Computed values

compound  space group  system  functional  calculated minimum direct energy gap [eV]
tetragonal AlIn2AsSb2  I-4m2  biaxially strained by +1.5% in the (001) plane  LAK  0.666